Calculated properties

Zn2SnO4 (P4122) with 12.5% of the Sn sites occupied by W (1.5×10²¹ cm⁻³), non-SOC calculation, ordered array of neutral impurities, host at its undoped r2SCAN lattice constants; r2SCAN meta-GGA (remark: not checked against measurements; dopant states pin the Fermi level, so the carrier count is an estimate); W character of the CBM: 3.2 %; conduction band edge spin splitting (minority minus majority): 0.041 eV